Simulation summary

## tetragonal Pd7AgSe2 (I4/mmm, tetragonal)
DFT (r2SCAN) results
DOS at the Fermi level: 0.68 per eV per atom

## orthorhombic Rh2SiBi (Pmc2_1, orthorhombic)
DFT (r2SCAN) results
ω_p: 3.41 eV
r.m.s. Fermi speed: 6.27 ×10⁵ m/s
electrical resistivity times electron MFP: 27.9 ×10⁻¹⁶ Ω m²
minimum unscreened plasma frequency: 2.48 eV
Drude plasma energy (maximum over directions): 4.72 eV
ρ × λ (best axis): 15.0 ×10⁻¹⁶ Ω m²

## monoclinic C12H12F8I2N2 (P2_1/c, monoclinic)
r2SCAN+rVV10 results
formation enthalpy: -0.5 eV/atom

## triclinic C13H9AlBCl6N (P-1, triclinic)
r2SCAN+rVV10 results
VB1–VB2 splitting: 0.13 eV

## monoclinic CoFe3(PO4)4 (Pm, monoclinic)
r2SCAN+U results
on-site magnetic moment m_Co: -2.99 Bohr magnetons

## triclinic C13H11FeNO (P-1, triclinic)
hybrid DFT (HSE06) results
calculated energy gap: 4.2 eV

## tetragonal Zr2SnSb2 (P4/mbm, tetragonal)
DFT (r2SCAN) results
imaginary dielectric function ε_2 (interband only) at 3 eV: 19
imaginary dielectric function ε_2 (interband only) at 5 eV: 11

## cubic ScNbCoRu (F-43m, cubic)
DFT (r2SCAN) results
wavelength of the reflectance dip: 740 nm
dip reflectivity R_dip: 51 %